When a surface Co atom (bonded to 9 Co, and to Cl of the adsorbate; 0.1 Å above the adsorbate-free surface's top heavy atom; one of 3 alike) beside reacted HCl (split into Cl (on Co) and H (on Co)) on bare Co(0001) (coverage 1.19 per nm²) is calculated with PBEsol ΔSCF on r²SCAN+rVV10 geometries (remark: other products may be lower; about the mean of a spin-split line), the Co 2p3/2 core-level shift with respect to the substrate line is -0.20 eV.
When a surface Co atom (bonded to 7 Si, and to Al of the adsorbate; 0.6 Å below the adsorbate-free surface's top heavy atom) beside reacted AlMe2Cl (split into CH3AlCl (on Co and Si) and CH3 (on Si)) on (111)-oriented CoSi2 with a bare surface ending in the atomic planes Si, Co, Si (coverage 0.91 per nm²) is calculated with PBEsol ΔSCF on r²SCAN+rVV10 geometries (remark: its lab check passed, but had no case like this; other products may be lower), the Co 2p3/2 core-level shift with respect to the substrate line is -0.03 eV.